Computed values

Task: estimate the r2SCAN result for the Si(001) surface + 1 O + 1 Si + 1 H (model 57356f).
Answer: energy relative to the initial configuration -0.48 eV